According to PET-MAD-S 1.6+D3(BJ) (machine-learned potential), ordered Cd$_{0.6}$Zn$_{0.4}$Te [R3m, no. 160] (remark: without LO-TO splitting) has an ω$_{max}$(Γ) of 194 cm⁻¹.
According to GGA-PBEsol, Ta$_3$Nb$_2$CN$_4$ [P3m1, no. 156] (remark: without LO-TO splitting) has an ω$_{max}$(Γ) of 687 cm⁻¹.